Simulation summary

α-cristobalite SiO2(101) with 4.9 Q3 silanols per nm², etch step (*CH2)(*O)2SiF + CH3F(g) → (*O)2SiF2 + *CH2(CH3) (CH3F breaking the Si-C back bond; CH2 in place of one of the site's O neighbours), 1.63 nm² slab cell
functional: HSE06-D3(BJ)//r2SCAN+rVV10
remark: not checked against measurements; the product probably lies well above its usual form
ΔE_rxn (separated reactants → product): -0.91 eV

bare Mo(110), reaction Hf(MeCp)2Me(OMe) → Hf(MeCp)2(OMe)* + Me* (Hf(MeCp)2Me(OMe) = methoxo(methyl)bis(methylcyclopentadienyl)hafnium), 1.12 nm² cell
functional: rev-vdW-DF2//r2SCAN+rVV10
remark: not checked against measurements
E(adsorbed products) − E(separated reactants), with the surface annealed: -3.03 eV

CH3C* → CH2C* + H* on C49 TiSi2(021) (Si-terminated, a < c < b setting)
functional: r2SCAN+rVV10//rev-vdW-DF2
remark: not checked against measurements
ΔrE for separately adsorbed species: 0.33 eV

CCHCHCCHCHC* dissociation to CCHCHCCHCC* + H* at the (211) surface of rhodium
functional: optB88-vdW//rev-vdW-DF2
remark: not checked against measurements
ΔrE for separately adsorbed species: 0.77 eV

bare (0001) face of ruthenium, reaction RuO4 → RuO4* (between the inhibitors) at a full inhibitor layer of hexafluoroacetylacetone (enol) (bound by Hhfac → C5HO2F6* + ½ H2; 2.5 per nm²), in-plane cell area 1.57 nm²
functional: optB88-vdW//r2SCAN+rVV10
remark: not checked against measurements
reaction energy from the separated reactants to the adsorbed products: -2.79 eV

H elimination from adsorbed cyclo[CH2CH2CH2CH2CH] to adsorbed cyclo[CH2CH2CH2CHCH] plus adsorbed H on the Si-terminated CoSi2(111) surface
functional: RPBE//rev-vdW-DF2
remark: not checked against measurements
ΔrE for separately adsorbed species: 0.59 eV

reaction Ir(MeCp)* → Ir* + (MeCp)* on Ir(111)
functional: r2SCAN+rVV10//rev-vdW-DF2
remark: this method puts whole depositions too far uphill
ΔrE for separately adsorbed species: 0.68 eV

bare W(110), reaction Hthd → thd* + H* (by O-H scission; Hthd = 2,2,6,6-tetramethyl-3,5-heptanedione (enol)), 1.48 nm² cell
functional: rev-vdW-DF2//r2SCAN+rVV10
remark: not checked against measurements
E(adsorbed products) − E(separated reactants), with the surface annealed: -3.99 eV

a-Al2O3 with an OH site density of 7.2 sites/nm², reaction O-H* + RuO4 → O-RuO3(OH)*, in-plane cell area 1.11 nm²
functional: rev-vdW-DF2//r2SCAN+rVV10
remark: not checked against measurements; one patch of a glass that a learned potential made; other bonds change too; the slab has a lower form
reaction energy from the separated reactants to the adsorbed products: 0.13 eV

the reaction SiH2F2* → SiH2F* + F* on Si-terminated TaSi2(10-12)
functional: r2SCAN+rVV10//rev-vdW-DF2
remark: not checked against measurements
ΔrE for separately adsorbed species: 0.18 eV

bare (111) face of copper, reaction [C5H4N]* + HfI4 → I* + [C5H4N]HfI3* at a full inhibitor layer of pyridine (bound by pyridine → C5H4N* + ½ H2; 4.7 per nm²), in-plane cell area 1.48 nm²
functional: r2SCAN+rVV10
remark: not checked against measurements; a surface atom is drawn up, over an unknown barrier
reaction energy from the separated reactants to the adsorbed products: 0.94 eV